Calculated properties

hafnium iridium boride (Hf3Ir5B2) in P4/mbm, #127 by PBEsol => electronic DOS in a window of about ±0.4 eV centered on the Fermi energy 0.326 states/eV per atom
Al2 In2 P1 Sb3 (0 1 0) surface in Cm, #8, 10.9 Å film by HSEsol => calculated lowest direct bandgap 1.501 eV
As3 Fe2 Ge1 P5 Si7 in P1, #1 by r²SCAN => orientationally averaged effective hole mass (harmonic average) 2.118 m0, median optical transition energy 3.959 eV, energy of mixing ΔE_mix (reference states: Fe2Si8As3P5 and Fe2Ge8As3P5, both in space group P1) 8.601 meV per atom
Pt4 S5 Se5 Zr1 in Cm, #8, two-dimensional crystal, 1 layer by rVV10 => average electron effective mass 0.56 m0